Simulation summary

Q: What does r2SCAN+rVV10 give for KNa2P in P63/mmc?
A: The net moment is 0.00 μB per atom.

Task: estimate the PBE result for Cs2NaGaSb2 in Ibam.
Answer: net moment 0.00 μB per atom

Q: What does PBE give for OsAlSi in P213?
A: The net moment is 0.00 μB per atom.

Task: estimate the r²SCAN result for LiMgAgC4 in C2.
Answer: net moment 0.00 μB per atom

Task: estimate the r2SCAN+rVV10 result for Sc2CBrCl in P3m1.
Answer: net moment 0.00 μB per atom

Task: estimate the r2SCAN+rVV10 result for BaReO3Cl3 in R3.
Answer: net moment 0.00 μB per atom

Task: estimate the r²SCAN result for LiCa2AlSi2 in Pmc21.
Answer: net moment 0.00 μB per atom

Task: estimate the PBE result for antiperovskite Nd3PbN in Pm-3m (remark: 4f moments left out).
Answer: net moment 0.00 μB per atom

Q: What does PBE give for MgBe2F6 in C2?
A: The net moment is 0.00 μB per atom.

Task: estimate the r2SCAN+U result for Li3MnFe2F12 in I41md.
Answer: net moment 0.00 μB per atom

Task: estimate the PBE result for Rb2Li4Ba3H11 in I4/mmm.
Answer: net moment 0.00 μB per atom

Task: estimate the r²SCAN result for BiRuTcO6 in R3.
Answer: net moment 0.00 μB per atom

Q: What does r²SCAN give for BeB7 in Ima2?
A: The net moment is 0.00 μB per atom.

Q: What does r2SCAN+rVV10 give for iodine in Pnma?
A: The net moment is 0.00 μB per atom.

Task: estimate the r2SCAN+U+rVV10 result for Ca4CoO5 in R-3m.
Answer: net moment 0.00 μB per atom

Q: What does PBEsol give for ZrHgZn in P63/mmc?
A: The net moment is 0.00 μB per atom.

Q: What does r²SCAN give for LaRuRhAs2 in I-4m2?
A: The net moment is 0.00 μB per atom.

Q: What does r²SCAN give for YbIr4B in P6/mmm?
A: The net moment is 0.00 μB per atom.

Q: What does r2SCAN+rVV10 give for Cs2MoO2F4 in Imm2?
A: The net moment is 0.00 μB per atom.

Task: estimate the r²SCAN result for Ni4BeGe in P4/mmm.
Answer: net moment 0.00 μB per atom

Q: What does r2SCAN+rVV10 give for NaZn13-type BaCu13?
A: The net moment is 0.00 μB per atom.

Q: What does r²SCAN give for H2SiO in P21/m?
A: The net moment is 0.00 μB per atom.

Q: What does r²SCAN give for K3LuSb2 in Ibam?
A: The net moment is 0.00 μB per atom.

Q: What does r²SCAN give for K3TmV2O8 in P-3m1 (remark: 4f moments left out)?
A: The net moment is 0.00 μB per atom.

Task: estimate the r2SCAN+U result for Na2CrO3 in Cmcm.
Answer: net moment 0.00 μB per atom

Q: What does r²SCAN give for Rb2BeCo2Se4 in P42/nnm?
A: The net moment is 0.00 μB per atom.

Task: estimate the PBE result for Cu3CdMn4O12 in Im-3.
Answer: net moment 0.45 μB per atom

Q: What does HSE06 give for HgBe3Te4 in I-42m?
A: The net moment is 0.00 μB per atom.

Task: estimate the r2SCAN+rVV10 result for defect chalcopyrite zinc indium telluride.
Answer: net moment 0.00 μB per atom

Q: What does rev-vdW-DF2 give for ditellurium bromide in C2/m?
A: The net moment is 0.00 μB per atom.

Q: What does r²SCAN give for Lu2Fe24C in P4/mmm?
A: The net moment is 2.23 μB per atom.

Task: estimate the r²SCAN result for CsSc(SO4)2 in P-3.
Answer: net moment 0.00 μB per atom